Simulation summary

amorphous InGaZnO4, Zn atom (bonded to 4 O; 3.92 Å from the defect) at an O vacancy (charge +2; the missing O was bonded to 1 In and 3 Zn; nearest metals Zn at 2.0 Å, Zn at 2.1 Å, In at 2.3 Å, Zn at 2.6 Å and In at 3.2 Å) by DFT-r2SCAN (remark: such values missed their lab check; a learned potential made the glass) → C_Q (e²qQ/h) of ⁶⁷Zn 29.1 MHz, EFG asymmetry parameter η 0.43